| compound | case | functional | remark | change on doping in the vacuum-level step (polarization's positive face minus polarization's negative face) [eV] |
|---|---|---|---|---|
| isolated slab with 6 metal-atom layers built from bulk ferroelectric Pca21 ZrO₂ in the (001) orientation | P along c, 1×2 supercell, 2 × (OH⁻ on the P+ face, H⁺ on the P− face), 1 La_Zr and 1 F_O per 53 Å² cell, dopants in the central layers | PBEsol on r2SCAN+rVV10 geometries | not checked against measurements; includes a rearrangement of a face; sensitive to the arrangement of H; its sign can depend on which middle layer the dopants took | -1.01 |
| isolated slab with 6 metal-atom layers built from bulk ferroelectric Pca21 ZrO₂ in the (001) orientation | polar c axis, 1×2 supercell, 2 OH⁻ adsorbed on the positive surface and as many H⁺ on the negative, 2 In substituting for Zr and 1 O vacancy, all per 53 Å² cell, dopants in the central layers | PBEsol on r2SCAN+rVV10 geometries | not checked against measurements; includes a rearrangement of a face; sensitive to the arrangement of H; its sign can depend on which middle layer the dopants took | -1.27 |